DFT results

At the r2SCAN+rVV10 level, Sn(NMe2)4 adsorbed on hydroxylated anatase TiO2(001), with 4.7 terminal OH per nm² (coverage 0.78 × 10¹⁴ cm⁻², molecular state) (remark: the real surface's reconstruction is left out) shows a min. d(Sn–O), adsorbate Sn to surface O of 2.22 Å, a min. d(N–Ti), adsorbate N to surface Ti of 2.18 Å, a largest Δd(Sn-N) on adsorption of 0.136 Å, a largest Δd(C-N) on adsorption of 0.029 Å and a largest Δd(C-H) on adsorption of -0.014 Å. At the r2SCAN+rVV10 level, α-cristobalite SiO2(101) (4.9 single silanols per nm²) with adsorbed SnF4 (coverage 0.61 × 10¹⁴ cm⁻², molecular state) shows a min. d(Sn–O), adsorbate Sn to surface O of 2.23 Å, a shortest H···F hydrogen-bond distance (surface O-H donor) of 1.70 Å and a largest Δd(Sn-F) on adsorption of 0.055 Å.